| Formula | Case | Theory | Remark | Result |
|---|---|---|---|---|
| amorphous mixed oxide of indium, gallium and zinc in the atomic proportions 2:1:1 | In atom (bonded to 6 O at 2.13 to 2.39 Å), quenched sample no. 2, free of defects | r2SCAN with semicore states | such values missed their lab check, which had only other elements; a learned potential made the glass | ¹¹⁵In nuclear quadrupole coupling constant (C_Q) 152 MHz |
| amorphous InGaZnO4 of low density (4.75 g/cm³) | In atom (bonded to 5 O; 3.83 Å from the defect) at an O vacancy holding two H (charge +2; as one H on metal and a hydroxyl; the missing O was bonded to 1 In and 3 Zn; nearest metals Zn at 1.9 Å, In at 1.9 Å, Zn at 2.0 Å, Zn at 3.1 Å and Zn at 3.2 Å) | LAK on r2SCAN geometries | such values missed their lab check, which had only other elements; a learned potential made the glass | ¹¹⁵In nuclear quadrupole coupling constant (C_Q) -95 MHz |
| amorphous mixed oxide of indium, gallium and zinc in the atomic proportions 4:2:3 | In atom (bonded to 5 O; 2.52 Å from the defect) at an O vacancy holding one H (charge +1; as H on metal; the missing O was bonded to 2 In and 2 Ga; nearest metals Ga at 1.8 Å, Ga at 2.1 Å, In at 2.5 Å, In at 2.5 Å and Zn at 3.2 Å) | DFT (r2SCAN) | such values missed their lab check, which had only other elements; a learned potential made the glass | ¹¹⁵In nuclear quadrupole coupling constant (C_Q) -98 MHz; η (EFG) 0.68 |
| amorphous mixed oxide of indium, gallium and zinc in the atomic proportions 10:1:1 | In atom (bonded to 5 O at 2.07 to 2.17 Å) (the lower in coupling of 2 such), quenched sample no. 2, free of defects | r2SCAN with semicore states | such values missed their lab check, which had only other elements; a learned potential made the glass | ¹¹⁵In nuclear quadrupole coupling constant (C_Q) 214 MHz |
| amorphous In-Ga-Zn oxide (In:Ga:Zn = 5:1:3) | In atom (bonded to 5 O at 2.10 to 2.17 Å), defect-free, quenched sample 2 | r2SCAN with semicore states | such values missed their lab check, which had only other elements; a learned potential made the glass | ¹¹⁵In nuclear quadrupole coupling constant (C_Q) 314 MHz |
| amorphous In-Zn oxide (In:Zn = 1:1) | In atom (bonded to 5 O; 3.51 Å from the defect) at interstitial H (charge -1; as H on metal; nearest metals Zn at 1.7 Å, Zn at 1.8 Å, In at 2.2 Å, Zn at 3.3 Å and Zn at 3.3 Å) | DFT (r2SCAN) | such values missed their lab check, which had only other elements; a learned potential made the glass; usually not the lowest form at this charge; includes a lasting rearrangement of the glass | ¹¹⁵In nuclear quadrupole coupling constant (C_Q) 138 MHz; η (EFG) 0.70 |
| In-Ga-O in the amorphous phase (In:Ga at. ratio 3:1) | In atom (bonded to 6 O; 3.21 Å from the defect) at interstitial H (charge +1; as a hydroxyl; nearest metals In at 2.6 Å, In at 2.6 Å, Ga at 2.8 Å, In at 2.8 Å and In at 3.2 Å) | DFT (r2SCAN) | such values missed their lab check, which had only other elements; a learned potential made the glass; includes a lasting rearrangement of the glass; the sign means little, as η is near 1 | ¹¹⁵In nuclear quadrupole coupling constant (C_Q) 147 MHz; η (EFG) 0.93 |
| amorphous mixed oxide of indium, gallium and zinc in the atomic proportions 2:1:2 | In atom (bonded to 6 O; 2.38 Å from the defect) at interstitial H (charge -1; as a hydroxyl; nearest metals Ga at 2.3 Å, In at 2.4 Å, Zn at 2.7 Å, In at 2.7 Å and Zn at 2.8 Å) | LAK on r2SCAN geometries | such values missed their lab check, which had only other elements; a learned potential made the glass; it may ionize in a larger cell; metals trap two of the electrons, and in HSE06 such forms are almost never as stable as charge +1 | ¹¹⁵In nuclear quadrupole coupling constant (C_Q) 235 MHz |
| amorphous mixed oxide of indium, gallium and zinc in the atomic proportions 4:1:1 | In atom (bonded to 5 O; 2.42 Å from the defect) at an O vacancy (charge +2; the missing O was bonded to 3 In and 1 Ga; nearest metals In at 2.2 Å, Ga at 2.2 Å, In at 2.4 Å, In at 2.7 Å and Zn at 3.0 Å) | DFT (r2SCAN) | such values missed their lab check, which had only other elements; a learned potential made the glass; includes a lasting rearrangement of the glass | ¹¹⁵In nuclear quadrupole coupling constant (C_Q) 310 MHz; η (EFG) 0.88 |
| amorphous mixed oxide of indium, gallium and zinc in the atomic proportions 3:2:1 | In atom (bonded to 6 O at 2.11 to 2.57 Å), quenched sample no. 2, free of defects | r2SCAN with semicore states | such values missed their lab check, which had only other elements; a learned potential made the glass | ¹¹⁵In nuclear quadrupole coupling constant (C_Q) 298 MHz |
| amorphous In2O3 | In atom (neighbours O at 2.12, 2.13, 2.17, 2.19, 2.20 and 2.36 Å; nearest metal In at 3.22 Å; 3.09 Å from the defect) at interstitial H (charge +1; as a hydroxyl; nearest metals In at 2.5 Å, In at 2.6 Å, In at 2.9 Å, In at 3.1 Å and In at 3.3 Å) | HSE06 on r2SCAN geometries | such values missed their lab check, which had only other elements; a learned potential made the glass; the structure isn't a minimum in HSE06 | ¹¹⁵In nuclear quadrupole coupling constant (C_Q) 182 MHz; η (EFG) 0.31 |
| amorphous mixed oxide of indium, gallium and zinc in the atomic proportions 1:2:1 | In atom (bonded to 5 O at 2.06 to 2.25 Å), quenched sample no. 3, free of defects | LAK on r2SCAN geometries | such values missed their lab check, which had only other elements; a learned potential made the glass | ¹¹⁵In nuclear quadrupole coupling constant (C_Q) -296 MHz |